First-principles data

Calculations on the (331) surface of cubic YOF (space group F-43m) with r²SCAN yield a specific surface energy of 1.1 J m-2.
With r²SCAN+rVV10, we obtain for a (10-14) slab of silver cobalt sulfide (AgCoS<sub>2</sub>) (space group R3m) (spin-restricted) (remark: may be polar) a specific surface energy of 0.7 J m-2.
Calculations on a (101) slab of intermetallic CsPt<sub>2</sub>Zn<sub>2</sub> (space group I4/mmm) with r²SCAN+rVV10 yield a specific surface energy of 0.8 J m-2.
Calculations on a (010) slab of intermetallic TiIr (space group Cmcm) with GGA-PBE yield a specific surface energy of 1.7 J m-2.
Calculations on a (11-20) slab of barium nickel silicide (Ba<sub>2</sub>NiSi) (space group P-6m2) with r²SCAN yield a specific surface energy of 0.6 J m-2.
Calculations on a (110) slab of intermetallic La<sub>2</sub>AgIn (space group Fm-3m) with GGA-PBE yield a specific surface energy of 0.7 J m-2.
With r²SCAN+rVV10, we obtain for the (10-11) surface of ThRu3Si2 (space group P6/mmm) a specific surface energy of 2.4 J m-2.
With r²SCAN, we obtain for a (110) slab of intermetallic Li<sub>2</sub>BaPd<sub>2</sub> (space group I4/mmm) a specific surface energy of 0.7 J m-2.
With r²SCAN+D4, we obtain for a (100) slab of GaAlTeSe (space group Fmmm) a specific surface energy of 0.2 J m-2.
With r²SCAN+rVV10, we obtain for a (331) slab of intermetallic LiSc<sub>2</sub>Ru (space group Fm-3m) a specific surface energy of 1.6 J m-2.
Calculations on a (001) slab of intermetallic Cs<sub>2</sub>Cu<sub>5</sub>Au<sub>13</sub> (space group C2/m) with GGA-PBE yield a specific surface energy of 0.3 J m-2.
With r²SCAN+rVV10, we obtain for a (001) slab of zirconium silicon sulfide (ZrSiS) (space group P4/nmm) a specific surface energy of 0.6 J m-2.